DFT results

formula & space group & theory & result \\
\hline
Nb₃Si & I4̄ & r2SCAN & rms displacement along one axis at 0 K (Nb) 0.035 Å; rms displacement along one axis at 0 K (Si) 0.046 Å \\
EuB₄O₇ & Pmn2₁ & r2SCAN & rms displacement along one axis at 0 K (Eu) 0.035 Å; rms displacement along one axis at 0 K (B) 0.048 Å; rms displacement along one axis at 0 K (O) 0.048 Å \\
Cr4GeS8 & F-43m & r2SCAN & rms displacement along one axis at 0 K (Cr) 0.043 Å; rms displacement along one axis at 0 K (Ge) 0.039 Å; rms displacement along one axis at 0 K (S) 0.048 Å \\
AgAl5S8 & F-43m & r2SCAN & rms displacement along one axis at 0 K (Ag) 0.044 Å; rms displacement along one axis at 0 K (Al) 0.053 Å; rms displacement along one axis at 0 K (S) 0.049 Å \\
Na2MnP2O7 & P-1 & r²SCAN+U & rms displacement along one axis at 0 K (Na) 0.076 Å; rms displacement along one axis at 0 K (Mn) 0.045 Å; rms displacement along one axis at 0 K (P) 0.043 Å; rms displacement along one axis at 0 K (O) 0.065 Å \\
NiSnF₆ & R3̄ & r²SCAN+U & rms displacement along one axis at 0 K (Ni) 0.041 Å; rms displacement along one axis at 0 K (Sn) 0.034 Å; rms displacement along one axis at 0 K (F) 0.063 Å \\
In2SnO5 & Pnma & r2SCAN & rms displacement along one axis at 0 K (In) 0.035 Å; rms displacement along one axis at 0 K (Sn) 0.030 Å; rms displacement along one axis at 0 K (O) 0.058 Å \\
Ru₃Al₂B₂ & Cmmm & r2SCAN & rms displacement along one axis at 0 K (Ru) 0.033 Å; rms displacement along one axis at 0 K (Al) 0.046 Å; rms displacement along one axis at 0 K (B) 0.058 Å \\
chalcopyrite BeSiN2 & I-42d & r2SCAN & rms displacement along one axis at 0 K (Be) 0.057 Å; rms displacement along one axis at 0 K (Si) 0.037 Å; rms displacement along one axis at 0 K (N) 0.045 Å \\
CoMnO4 & Pmc21 & r²SCAN+U+rVV10 & rms displacement along one axis at 0 K (Co) 0.035 Å; rms displacement along one axis at 0 K (Mn) 0.037 Å; rms displacement along one axis at 0 K (O) 0.051 Å \\
WRu₃ & Pmmn & r2SCAN & rms displacement along one axis at 0 K (W) 0.028 Å; rms displacement along one axis at 0 K (Ru) 0.031 Å \\
Li₂BaBe₄O₆ & P4/ncc & r2SCAN & rms displacement along one axis at 0 K (Li) 0.081 Å; rms displacement along one axis at 0 K (Ba) 0.036 Å; rms displacement along one axis at 0 K (Be) 0.058 Å; rms displacement along one axis at 0 K (O) 0.054 Å \\